{"compound": "Ga2InTe3", "space_group": "C2/m", "method": "r2SCAN+rVV10", "dE_g/dP [meV/GPa]": -116, "calculated band-gap deformation potential dE_g/d ln V [eV]": 2.20, "calculated volume deformation potential of the minimum direct band gap [eV]": 2.04, "bulk modulus of elasticity [GPa]": 19.0}